According to PET-MAD-S 1.6 (machine-learned potential), Cd2Si2AsP3 [C2] (keeping the Cd2Ge2AsP3 lattice) (remark: without LO-TO splitting) has a highest zone-center phonon frequency of 428 cm-1. At the rVV10 level, TaS2H [R3m] (remark: without LO-TO splitting) shows a highest zone-center phonon frequency of 1398 cm-1. At the PBEsol+SOC level, RuPt [P4/mmm] (applied [100]–[001] shear of +6.75%) (remark: without LO-TO splitting) shows a highest zone-center phonon frequency of 234 cm-1. At the HSE12s level, ZrPdCuSn [F-43m] (remark: without LO-TO splitting) shows a highest zone-center phonon frequency of 176 cm-1. According to SevenNet-0+D3(BJ) (machine-learned potential), zinc tin antimonide (ZnSnSb2) [I-42d] (+1.5% (110) biaxial strain, out-of-plane dimension fixed) (remark: without LO-TO splitting) has a highest zone-center phonon frequency of 180 cm-1. At the DFT-PBEsol level, Ta2Nb7 [C2/m] (+1% biaxial strain in the (100) plane) (remark: without LO-TO splitting) shows a highest zone-center phonon frequency of 200 cm-1. According to DFT-PBEsol, BaGaAlS4 [P4/nbm] (remark: without LO-TO splitting) has a highest zone-center phonon frequency of 472 cm-1. At the DFT-r2SCAN level, ordered Na0.8Li0.2I [R-3m] (remark: without LO-TO splitting) shows a highest zone-center phonon frequency of 248 cm-1. At the DFT-PBEsol level, BaZnLa2O5 [Immm] (remark: without LO-TO splitting) shows a highest zone-center phonon frequency of 672 cm-1. According to PET-MAD-S 1.6+D3(BJ) (machine-learned potential), In2Ga6Se7S [P3m1] (+0.5% equibiaxial strain in (0001)) (remark: without LO-TO splitting) has a highest zone-center phonon frequency of 319 cm-1. According to DFT-HSE06, LaZn2Ga3 [P6/mmm] (remark: without LO-TO splitting) has a highest zone-center phonon frequency of 218 cm-1. At the PET-MAD-S 1.6+D3(BJ) (machine-learned potential) level, AgSbS [C2/m] (at 3 GPa) (remark: without LO-TO splitting) shows a highest zone-center phonon frequency of 288 cm-1. At the SevenNet-l3i5 (machine-learned potential) level, MgAg2SiS4 [I-42m] (remark: without LO-TO splitting) shows a highest zone-center phonon frequency of 489 cm-1. At the DFT-PBEsol level, RhCu [P4/nmm] (remark: without LO-TO splitting) shows a highest zone-center phonon frequency of 263 cm-1. At the GFN1-xTB (tight binding) level, InGaAlP3 [P3m1] (remark: without LO-TO splitting) shows a highest zone-center phonon frequency of 379 cm-1. At the PET-OMat-S (machine-learned potential) level, ordered In0.5Ga0.5N [R-3m] (remark: without LO-TO splitting) shows a highest zone-center phonon frequency of 530 cm-1. At the rev-vdW-DF2 level, TaWS2Te2 [P3m1] (remark: without LO-TO splitting) shows a highest zone-center phonon frequency of 369 cm-1. At the DFT-PBEsol level, ordered InP0.5As0.5 [Pmn21] (remark: without LO-TO splitting) shows a highest zone-center phonon frequency of 316 cm-1. At the r²SCAN+D3(BJ) level, ZrSn2S4Se2 [P3m1] (remark: without LO-TO splitting) shows a highest zone-center phonon frequency of 349 cm-1. According to DFT-r2SCAN, Nb2PtAl3 [Cmmm] (+2% equibiaxial strain in (001)) (remark: without LO-TO splitting) has a highest zone-center phonon frequency of 345 cm-1. According to DFT-PBEsol, Mo2P3 [P-6m2] (+0.75% biaxial strain in the (0001) plane) (remark: without LO-TO splitting) has a highest zone-center phonon frequency of 557 cm-1. At the PET-OMat-S (machine-learned potential) level, Zr3NbAl2C2 [P3m1] (remark: without LO-TO splitting) shows a highest zone-center phonon frequency of 600 cm-1. According to DFT-PBEsol, Sr2Ca4TeSe5 [C2] (+1.12% shear strain between [100] and [010]) (remark: without LO-TO splitting) has a highest zone-center phonon frequency of 227 cm-1. According to r²SCAN+D4, BaMg2P2O8 [P-3] (remark: without LO-TO splitting) has a highest zone-center phonon frequency of 1191 cm-1. According to DFT-PBEsol, VB3 [R-3m] (remark: without LO-TO splitting) has a highest zone-center phonon frequency of 941 cm-1. At the DFT-PBEsol level, Ni6AgSb [P-6m2] (remark: without LO-TO splitting) shows a highest zone-center phonon frequency of 274 cm-1. According to HISS, TaRh2Zn [P4/mmm] (remark: without LO-TO splitting) has a highest zone-center phonon frequency of 205 cm-1. According to DFT-r2SCAN, Al2GeSe [I-42d] (remark: without LO-TO splitting) has a highest zone-center phonon frequency of 395 cm-1. At the optPBE-vdW level, KPS [P21/m] (remark: without LO-TO splitting) shows a highest zone-center phonon frequency of 528 cm-1. According to PET-OMat-S (machine-learned potential), In2Ga2NAs3 [R3m] (remark: without LO-TO splitting) has a highest zone-center phonon frequency of 482 cm-1. According to DFT-PBEsol, ZrTiGe2Te2 [P4mm] (remark: without LO-TO splitting) has a highest zone-center phonon frequency of 270 cm-1. At the SevenNet-0+D3(BJ) (machine-learned potential) level, SbSeCl [P21/m] (remark: without LO-TO splitting) shows a highest zone-center phonon frequency of 202 cm-1.